RPBE gives argon hopping between interstitial positions in Co (cobalt metal) (Fm3̄m) (ferromagnetic, at the highest saddle for diffusion in three dimensions, Ar next to 6 Co, host Co displaced off the lattice sites) a d_min(Ar-Co) of 2.11 Å, a distance from Ar to the nearest ideal Co lattice site (vacant) of 1.14 Å and a jump length of Ar of 1.26 Å.